First-principles data

With HSE06-D3(BJ)//r²SCAN+rVV10, we obtain for the reaction O-H* + HfCl4 → O-HfCl3* + HCl at a full inhibitor layer of aniline (bound by aniline + OH* → C6H6N* + H2O; 4.2 per nm²), less one molecule per cell, on native copper oxide modeled as Cu2O(100) with 5.6 bridging OH nm⁻² (1.43 nm² cell) (remark: not checked against measurements) an ETS relative to the separated reactants of -0.58 eV, an energy barrier with respect to the adsorbed state of 0.82 eV, a change in transition-state energy due to the inhibitor (inhibited − uninhibited, most favorable site on each) of 0.34 eV, a reaction energy with the products still adsorbed, referenced to the separated reactants of -0.73 eV and a reaction energy from the separated reactants to the separated products of -0.67 eV.
Calculations on an aluminum-on-molybdenum substitution (Al(Mo)) in 2H-MoSe2 with r²SCAN+rVV10 yield a shortest Al–Se bond length, q = -3 of 2.51 Å and an Al displacement from the ideal lattice site, charge state -3 of 0.02 Å.
With r²SCAN, we obtain for the (11-26)[1-100] symmetric tilt grain boundary in hcp Zr (remark: this method missed its lab check; r2SCAN puts another bulk phase lower; a lower structure may exist; may depend on the cell's size) a specific grain boundary energy of 0.625 J/m2 and a grain boundary excess volume per unit area of 0.15 Å.
With PBEsol ΔSCF on r²SCAN geometries, we obtain for an O atom (bonded to 4 Hf at 2.18 to 2.25 Å; 4.1 Å into the amorphous HfO2 from the electrode's outer plane) in a stack of amorphous HfO2 between W(110) electrodes (remark: atoms' shifts narrowly missed their lab check; one small model of the interface; the stack has a lower, rebuilt form; the oxide's binding energies are probably too high) a Fermi-level-referenced O 1s binding energy (calibrated with one measured line) of 531.06 eV.
Calculations on a neutral B atom interacting with a neutral I atom in vacuum (lowest electronic state found, positive if the I end is positive) with scalar-relativistic r²SCAN yield a dipole at 1.8 Å internuclear separation of 3.58 D and a dipole at 2 Å internuclear separation of 2.34 D.
Calculations on the breaking of the germanium-hydrogen bond in Ge(SiH3)2(OH)-H (a molecular model of SiGe) by the F⁻ ion in water (3 further explicit waters, etchant at 1 mol/L, associative path) with ωB97M-V/SMD//B3LYP-D4 (remark: this method missed its lab check) yield a ΔEel(separated reactants → reactant complex) of -40.9 kJ/mol, an electronic energy change on forming the intermediate adduct from the isolated reactants of -28.3 kJ/mol, an electronic energy of the second transition state relative to the separated reactants (Ge-H breaks and 2 H transfers) of 86.2 kJ/mol and a ΔE_elec of the product complex vs. separated reactants of -23.5 kJ/mol.
With r²SCAN+rVV10//rev-vdW-DF2, we obtain for the surface reaction CH3N(C)CH2CCH2_ads → CH3N(C)CH2CCH_ads + H_ads on single-crystal Ni(111) (remark: not checked against measurements) a surface reaction energy ΔE, each adsorbate in its own cell of -0.75 eV.
With transition-state theory on r²SCAN+rVV10, we obtain for tetrakis(dimethylamido)titanium adsorbed on amorphous TiO2 with 4.1 OH per nm² (1.46 nm² cell, gas at 10 Pa) (remark: not checked against measurements; one patch of a glass that a learned potential made) a base-10 logarithm of the equilibrium fractional coverage of the intact adsorbate at 250 °C, without reactions of -3.1.